Simulation summary

According to r²SCAN+SOC, Se (selenium) (Pm-3m) has a density of states within about 0.4 eV of the Fermi level of 0.494 states/eV per atom. At the r2SCAN level, Cd1 S2 Zn1(100) surface (P-4m2) (9.8 Å film) shows an ionization potential of 6.17 eV. At the PBEsol level, a neutral F vacancy in RbLiSnF6 (P312) (27-atom cell, from the pure elements) shows a defect formation energy of 4.58 eV. According to PBEsol, the (110) surface of Sc5S2 (C2/c) (11.0 Å film) has a surface energy of 1.43 J/m². According to r2SCAN, Pd-site Au in Ag3 Hf2 Pd1 (P4mm) (1 in 4) has a substitution energy of 0.42 eV. According to HISS, Al1 As3 Ga4 N2(11-20) surface (R3m) (3.7 Å film) has an electron affinity of 3.24 eV. At the PET-OMat-S (machine-learned potential) level, the (100) surface of Ti6IrCo (I4/mmm) (4.3 Å film) shows a surface energy of 1.56 J/m². According to PBEsol, a (010) surface slab of Co1 Fe1 Si1 (about 7 Å thick, with Zr for the outermost Co) has a work function of 3.20 eV. At the PET-OMat-S+D3(BJ) (machine-learned potential) level, a neutral Ga monovacancy (site 3 of 8) in As4 Ga8 P3 Sb1 (Pm) (32-atom cell, from the pure elements) shows a defect formation energy of 2.56 eV. According to HISS, the (11-20) surface of Sc3C (R-3m) (9.8 Å film) has a density of states within about 0.2 eV of the Fermi level of 0.573 states/eV per atom. At the HSE06 level, Ca2 Sn1 Te3(11-20) surface (P-3m1) (8.9 Å film) shows a calculated smallest direct gap of 2.017 eV. At the HSE06 level, a neutral Ge monovacancy (site 1 of 2) in As1 Ge5 La8 (I-4) (28-atom cell, from the pure elements) (remark: doubtful: it includes the strain energy of another functional's geometry) shows a defect formation energy of 2.91 eV. At the PBEsol level, Pt-site Ir in Cr1 P1 Pd1 Pt4 (P4/mmm) (1 in 16) shows a density of states within about 0.4 eV of the Fermi level of 0.705 states/eV per atom, a spin polarisation near the Fermi level of 72.40 %, a net spin moment of the cell of 12.04 μB and a largest spin moment on one atom of 2.995 μB. According to PBEsol+DMFT, Pt-site Ag in Pt3 V1 (P63/mmc) (1 in 18) has a largest lasting moment of a d shell in the paramagnet of 0.754 μB and a largest instantaneous moment of a d shell of 2.011 μB. At the HSE06 level, a (001) surface slab of Cu2 Ni1 Ti1 (about 10 Å thick ({001} on the underlying tetragonal axes), with Co for the outermost Cu) shows a work function of 3.57 eV. According to TM, Sn substituting for In (4-fold site) in CaIn5O8 (F-43m) (1 in 20) (remark: doubtful: it includes the strain energy of another functional's geometry) has a substitution energy of 0.23 eV.